{"formula": "anatase TiO2(001) hydroxylated to 4.7 terminal OH groups/nm²", "case": "O atom (in CH3O; bonded to C, and to Ti of the surface; accepting an H bond from O) of the adsorbed product of the step OH* + MeOH → OMe* + H2O, at a coverage of 0.78/nm²", "xc": "r2SCAN ΔSCF on r2SCAN+rVV10 geometries", "remark": "the real surface's full reconstruction is left out; the product may have lower forms", "core-level O 1s binding energy (from the vacuum level of the adsorbate-free surface, calibrated to one measured line) [eV]": 536.98, "core-level O 1s binding-energy shift (relative to the substrate's own line) [eV]": 1.32, "initial-state part of the O 1s shift (relative to the substrate's own line) [eV]": 0.34, "final-state (screening) part of the O 1s shift (relative to the substrate's own line) [eV]": 0.98}
{"formula": "clean (001)-oriented monoclinic HfO2 surface", "case": "surface O atom (bonded to H and 2 Hf; 0.2 Å above the adsorbate-free surface's top heavy atom) beside reacted HCOOH (split into CHO2 (on Hf) and H (on O)), at a coverage of 0.95/nm²", "xc": "r2SCAN ΔSCF on r2SCAN+rVV10 geometries", "remark": "its lab check passed, but had no case like this; the surface is metastable, as it has a lower form; other products may be lower", "core-level O 1s binding energy (from the vacuum level of the adsorbate-free surface, calibrated to one measured line) [eV]": 537.69, "core-level O 1s binding-energy shift (relative to the substrate's own line) [eV]": 1.64, "initial-state part of the O 1s shift (relative to the substrate's own line) [eV]": 0.49, "final-state (screening) part of the O 1s shift (relative to the substrate's own line) [eV]": 1.15}
{"formula": "hydroxylated h-La2O3(0001) with 10.0 OH nm⁻²", "case": "surface O atom (bonded to H and 2 La; accepting an H bond from O; level with the adsorbate-free surface's top heavy atom) beside the adsorbed product of the step O-H* + O-AlEt2* → (O)2AlEt* + C2H6 (earlier: AlEt3 monomer binds at O-H and loses Et as C2H6), at a coverage of 0.83/nm²", "xc": "HSE06 ΔSCF on r2SCAN+rVV10 geometries", "remark": "its lab check passed, but had no case like this; one of several forms of this termination; the surface is metastable, as it has a lower form; the product may have lower forms; a little less sure, as it converged slowly", "core-level O 1s binding energy (from the vacuum level of the adsorbate-free surface, calibrated to one measured line) [eV]": 534.20}
{"formula": "a-InGaZnO4 with OH coverage of 6.9 nm⁻²", "case": "surface O atom (bonded to Ga, and to Zr of the adsorbate; 0.4 Å below the adsorbate-free surface's top heavy atom) beside the adsorbed product of the step O-H* + O-Zr(NEtMe)3* → (O)2Zr(NEtMe)2* + HNEtMe (earlier: Zr(NEtMe)4 binds at O-H and loses NEtMe as HNEtMe), at a coverage of 0.86/nm²", "xc": "r2SCAN ΔSCF on r2SCAN+rVV10 geometries", "remark": "its lab check passed, but had no case like this; one small patch, and a learned potential made the glass; the surface is metastable, as it has a lower form; the product may have lower forms", "core-level O 1s binding energy (from the vacuum level of the adsorbate-free surface, calibrated to one measured line) [eV]": 534.51, "core-level O 1s binding-energy shift (relative to the substrate's own line) [eV]": -0.04, "initial-state part of the O 1s shift (relative to the substrate's own line) [eV]": -0.39, "final-state (screening) part of the O 1s shift (relative to the substrate's own line) [eV]": 0.35}